Simulation summary

amorphous 3:1:1 indium-gallium-zinc oxide, O atom (bonded to 4 In; 3.14 Å from the defect) at an O vacancy holding two H (charge +2; as one H on metal and a hydroxyl; the missing O was bonded to 3 In; nearest metals In at 1.8 Å, In at 2.5 Å, In at 2.7 Å, Zn at 3.3 Å and In at 3.5 Å) by LAK on r2SCAN geometries (remark: such values missed their lab check; a learned potential made the glass) => ¹⁷O NMR quadrupolar coupling parameter C_Q 0.92 MHz
the reaction SiH* → H* + Si* on Si-terminated Mo5Si3(110) by harmonic transition-state theory on rev-vdW-DF2 (remark: this method missed its lab check on barriers) => base-10 logarithm of the forward reaction rate constant in s⁻¹ at 200 °C 9.8, base-10 logarithm of the forward reaction rate constant in s⁻¹ at 300 °C 10.4, base-10 logarithm of the forward reaction rate constant in s⁻¹ at 400 °C 10.8, log10 of the reverse rate coefficient in s⁻¹ per surface site at 300 °C, for unit coverages of the reacting species 10.3
N on O's site in amorphous InGaZnO4 (cooled at 3 K/ps), at an O site originally bonded to Ga at 1.85 Å, Zn at 1.96 Å, In at 2.16 Å, In at 2.38 Å by r2SCAN meta-GGA (remark: a learned potential made the glass; not checked against measurements, and a related check on crystals missed; a single hole may be bound too weakly; one site in one model) => trap depth Ec − Et (+1/0) 1.06 eV, trap depth Ec − Et (0/-1) 1.21 eV, trap level Et − Ev (+1/0) 0.37 eV, trap level Et − Ev (0/-1) 0.22 eV
bond-breaking step that turns adsorbed AlH(CH3)2Cl into adsorbed AlH(CH3)2 plus chlorine adatom on Al/Co-terminated CoAl(110) by harmonic transition-state theory on r2SCAN+rVV10//rev-vdW-DF2 (remark: the same calculation in rev-vdW-DF2 missed its lab check on barriers; no saddle, as the path falls straight to the products; the slab's lower magnetic state isn't used; further bonds break past the saddle) => base-10 logarithm of the forward reaction rate constant in s⁻¹ at 200 °C 13.0, base-10 logarithm of the forward reaction rate constant in s⁻¹ at 300 °C 13.1, base-10 logarithm of the forward reaction rate constant in s⁻¹ at 400 °C 13.1, log10 of the reverse rate coefficient in s⁻¹ per surface site at 300 °C, for unit coverages of the reacting species 8.1
SiC [#216], C knock-on, one simulation of a primary knock-on atom with 4 bonds to silicon, 0 K cell of 184 atoms, launched with 20.6 eV roughly 3° off [111] and 68° from head-on toward a bonded neighbor, launch line passing 1.6 Å from the silicon atom 3.2 Å ahead by r2SCAN molecular dynamics => potential energy increase ΔU with respect to the ideal lattice after 272.25 fs 11.48 eV
substitutional N at a lattice site 4.0 Å below the stepped Mo(321) surface, N does not stay on-site when relaxed by RPBE on rescaled rev-vdW-DF2 geometries (remark: the same calculation in rev-vdW-DF2 missed its lab check on pure metals) => substitution energy of N for Mo (N referenced to gas-phase NH3 minus 3/2 H2, Mo to solid Mo) 2.72 eV
alpha-Al2O3 [R-3c], P migration by the interstitial mechanism, path: the lowest for long-range travel, charge -1 by HSE06 hybrid DFT (remark: a rival form or path lies close; not checked against measurements) => minimum eigenvalue of ΔPij = Pij(saddle) − ⟨Pij(ground state)⟩, averaged over orientations, P being the elastic dipole tensor (positive for expansion) -0.9 eV, intermediate principal value of the saddle-point elastic dipole tensor relative to the orientation-averaged ground state (positive = expansive) 5.4 eV, largest principal value of the saddle-point elastic dipole tensor relative to the orientationally averaged ground-state dipole tensor (positive for lattice expansion) 24.0 eV
bare Cu(111), Cl atom (bonded to 3 Cu of the surface; one of 2 alike) of reacted CCl4 (split into CCl2 (on Cu) and 2 × Cl (on Cu)), coverage 1.14 per nm² by PBEsol ΔSCF on r2SCAN+rVV10 geometries (remark: not checked against measurements; other products may be lower) => Cl 2p3/2 core-electron binding energy shift (ΔCEBE) relative to Cl bound to C in an isolated CCl4 molecule once the adsorbate-free substrate's work function is added -3.54 eV
amorphous ternary oxide containing indium and zinc in a mole ratio of 1 to 5, Zn atom (bonded to 4 O at 1.92 to 2.10 Å), undefected host, quenched structure no. 1 by r2SCAN with semicore states (remark: such values missed their lab check; a learned potential made the glass) => ⁶⁷Zn NMR quadrupolar coupling parameter C_Q 19.3 MHz
F⁻ production by DEA to gas-phase CF3CF2CHF2 with CF3CF2CHF as the neutral fragment, parent molecule: 1,1,1,2,2,3,3-heptafluoropropane by B2GP-PLYP-D3(BJ)//ωB97X-D3(BJ) (remark: not checked against measurements) => thermodynamic threshold (T = 0 K) 1.52 eV
monoclinic ZrO2, barium dopant on a zirconium site by r2SCAN with HSE06 band edges + a polaron self-interaction correction => ZPL of the conduction-band-to-defect transition (initial charge state -1) 3.61 eV, lattice relaxation energy for electron capture by the -1 charge state 1.28 eV, mean energy of the phonons coupled to electron capture by a center of charge -1 71 meV, lower bound on the Huang–Rhys factor S for electron capture in charge state -1 18.2, classical barrier for electron capture by multiphonon emission at a center of charge -1 1.05 eV, PL FWHM (300 K, electron capture, initial charge -1) 0.76 eV
gas-phase dissociative ionization e⁻ + Rh(OMe) → Rh⁺ + OCH3 + 2 e⁻ by B2GP-PLYP-D3(BJ)//ωB97X-D3(BJ) (remark: not checked against measurements; an atom's spin-orbit lowering may be too small) => thermodynamic threshold (T = 0 K) 9.88 eV
β-Si3N4 [P63/m], interstitial Pt, net spin 0 μB at charge 0 and 1 μB at charge -1 by r2SCAN meta-GGA (remark: one charge is never the lowest (negative U); such values missed their lab check) => E_rel (q = 0, from the q = -1 geometry) 1.01 eV, S (q = 0, from the q = -1 geometry) 18, accepting-mode phonon energy ħΩ for charge state 0, along the 0/-1 configuration coordinate 48 meV, E_rel (q = -1, from the q = 0 geometry) 1.06 eV, S (q = -1, from the q = 0 geometry) 19, accepting-mode phonon energy ħΩ for charge state -1, along the 0/-1 configuration coordinate 49 meV
Si_2O≡Si dangling bond near the Si(001)/HfSiO4 interface, 0.6 Å into the Si from interface 2, the lower (001) face of Si against HfSiO4, total charge +1, reaction: Si-H + H on an anion → bare Si + H2 by r2SCAN + transition-state theory with a kT/h prefactor (remark: one path at one site in one model; the reactants have a lower arrangement; the same calculation in HSE06 missed its lab check) => log10 of the forward rate constant (s⁻¹) from the ZPE-corrected barrier at 125 °C 6.1, log10 of the forward rate constant (s⁻¹) from the ZPE-corrected barrier at 400 °C 9.1
VAl3 [I4/mmm], (103) surface, outer planes as cut: Al/Al/Al/V at depths of 0.0/0.6/1.1/1.7 Å, axes: 3.8 × 3.8 × 8.3 Å by rev-vdW-DF2 (remark: not checked against measurements) => surface formation energy (at mid-range chemical potentials) 1.74 J m-2, surface formation energy (Al-poor limit) 1.90 J m-2, surface formation energy (Al-rich limit) 1.58 J m-2
isolated neutral Ne–Re diatomic system, lowest-energy state found, with respect to the isolated atoms by scalar-relativistic Hartree-Fock (remark: not checked against measurements) => interaction potential at an internuclear distance of 0.25 Å 7169.0 eV, interaction potential at an internuclear distance of 0.3 Å 4597.5 eV, interaction potential at an internuclear distance of 0.35 Å 3054.7 eV, interaction potential at an internuclear distance of 0.4 Å 2114.5 eV, interaction potential at an internuclear distance of 0.45 Å 1510.3 eV, interaction potential at an internuclear distance of 0.5 Å 1099.2 eV
first transition state in the aqueous cleavage of the Si-N bond of Si(NHSiH3)3-NH2 (a cluster model of silicon nitride) by HF with HCl, 3 further explicit waters, etchant at 1 mol/L, its parts already together, associative path; at this point: Si-F forms and H transfer by B3LYP-D4/C-PCM => Si-N bond distance (bond to the leaving group) 1.878 Å, abs(ν_imag) 106 1/cm, bond-forming Si–F distance 2.427 Å, angle between the forming bond and the leaving-group bond 172 deg
hexafluoroacetylacetone (enol) adsorbed on bare AlN(10-10), molecular adsorption, coverage 1.08 nm⁻² by rev-vdW-DF2//r2SCAN+rVV10 (remark: not checked against measurements; at best metastable, as a reacted form is lower in r2SCAN+rVV10) => adsorption energy E_ads (negative = exothermic) -3.08 eV
bare Ru(0001), reaction Hf(NO3)4 → HfN4O12* (with its ring open) at a full inhibitor layer of butanethiol (bound by BuSH → C4H9S* + ½ H2; 5.7 per nm²), 1.57 nm² cell by rev-vdW-DF2//r2SCAN+rVV10 (remark: not checked against measurements; a product has no bond to the surface, and might desorb; the inhibitors move aside, over an unknown barrier) => reaction energy before product desorption, relative to the separated reactants -0.65 eV
isolated neutral Cl–Tc diatomic system, lowest state found, positive when the dipole vector (− to +) points toward Tc by scalar-relativistic r2SCAN => dipole moment with the atoms 0.6 Å apart 3.49 D, dipole moment with the atoms 0.7 Å apart 4.52 D, dipole moment with the atoms 0.8 Å apart 2.96 D, dipole moment with the atoms 0.9 Å apart 2.52 D, dipole moment with the atoms 1 Å apart 1.87 D, dipole moment with the atoms 1.1 Å apart 1.18 D
the gas-phase dissociative ionization e⁻ + C6HF5 → C6F5 + H⁺ + 2 e⁻, parent molecule: pentafluorobenzene by B2GP-PLYP-D3(BJ)//ωB97X-D3(BJ) (remark: this method's mean absolute error is over its lab check's limit) => thermodynamic threshold (T = 0 K) 18.64 eV
amorphous HfO2 with 6.7×10¹⁴ OH/cm², reaction OH* + BuNH2 → C4H10N* + H2O (BuNH2 = butylamine), A = 1.19 nm², P = 10 Pa by transition-state theory on optB88-vdW//r2SCAN+rVV10 (remark: not checked against measurements; one patch of a glass that a learned potential made) => Arrhenius activation energy of the gaseous product's desorption step, 250 °C 0.80 eV, log10[k_des(product) (s⁻¹)] at 250 °C 9.1
gaseous PtO(OH)2⁻, doublet, anion of: dihydroxooxoplatinum by ωB97X-D3(BJ) => zero-point energy EZP 0.803 eV, lowest harmonic vibrational wavenumber 102 1/cm, highest vibrational frequency in the harmonic approximation 3898 1/cm
polar orthorhombic ZrO2 (space group Pca2_1) with 6.25% of the cations replaced by Y and 6.25% by Nb, σ = 0, Zr28Y2Nb2O64 SQS (one configuration), monodomain, direction 1 = longest axis, direction 3 = +P defined from the fluorite structure by DFT (PBEsol) (remark: not checked against measurements) => elastic modulus C11 349 GPa, elastic modulus C22 367 GPa, elastic modulus C33 354 GPa, elastic modulus C23 123 GPa, elastic modulus C13 108 GPa, elastic modulus C12 139 GPa
the gas-phase dissociative electron attachment e⁻ + AsF2Cl → AsF2⁻ + Cl by ωB97M-V//ωB97X-D3(BJ) (remark: not checked against measurements) => thermodynamic threshold (T = 0 K) 2.32 eV
amorphous 1:1:4 indium-gallium-zinc oxide, Zn atom (bonded to 4 O; 3.27 Å from the defect) at an O vacancy holding two H (charge +2; as one H on metal and a hydroxyl; the missing O was bonded to 1 Ga and 2 Zn; nearest metals Ga at 1.8 Å, Zn at 1.9 Å, Zn at 2.9 Å, Ga at 3.3 Å and Zn at 3.4 Å) by r2SCAN meta-GGA (remark: not checked against measurements; a learned potential made the glass; without the cell's charged background, about 0.2 eV higher per unit of positive charge; with the core hole its sign may differ) => initial-state zinc 1s core-electron binding energy minus its mean value in the film without defects 0.00 eV, Zn 1s binding energy shift without final-state effects, relative to the same atom in the absence of the defect 0.10 eV
gaseous Ti(hmds)(C5H5)Cl2, from the crystal with space group P-1, 2 formula units per primitive cell by rev-vdW-DF2 => dipole moment 3.40 D, average titanium–chlorine bond length 2.257 Å, average titanium–nitrogen bond length 1.904 Å, average titanium–carbon bond length 2.400 Å
wurtzite ZnO [P63mc], Al on Zn's site, in its lowest form at each charge by HSE06 hybrid DFT (remark: not checked against measurements) => lowest of the three principal elastic dipole components, charge +1, Fermi level pinned to the VBM (positive = lattice dilation) -2.7 eV, middle eigenvalue of the elastic dipole tensor, charge state +1, EF at the valence band maximum (positive for lattice expansion) -1.7 eV, highest elastic dipole principal value for the defect with charge +1, Fermi level at the top of the valence band (expansion positive) -1.7 eV
gas-phase reaction Rh(EtCp)(chd) → Rh(cyclo[CH2CHCHCHCHCH])(EtCp) + H, chd: 1,3-cyclohexadiene by optB88-vdW//PBE0-D3(BJ) (remark: not checked against measurements) => reaction enthalpy at 298 K 331.3 kJ mol⁻¹
H2O on pristine TiN(111) with an outermost Ti layer, coverage 1.08 per nm², reacted: split into OH (on Ti) and H (on Ti), 1 O-H bond opened by vdW-DF2 (remark: the same calculation in r2SCAN+rVV10 missed its lab check; other products may be lower) => reactive adsorption energy from the gas (negative if exothermic) -4.05 eV
wurtzite GaN with Gd on 33.3% of the cation sites, (0001) film at 0% biaxial strain, one quasi-random Ga32Gd16N48 cell, single domain by DFT (PBEsol) (remark: the same calculation in r2SCAN+rVV10 missed its lab check) => effective piezoelectric coefficient d33,f of a clamped film along the film normal 7.72 pm/V
an O vacancy with added N near the interface of amorphous HfO2 on monolayer WSe2, 2.0 Å into the amorphous HfO2 from interface 1 by HSE06+D3(BJ) (remark: one site in one model) => total spin moment in charge state 0 1 Bohr magnetons, nearest-neighbor distance of the N atom, to Hf, charge state 0 2.161 Å, q_IAO(N), charge state 0 -0.73 e, Hirshfeld spin moment of the N atom carrying the most spin, charge state 0 0.75 Bohr magnetons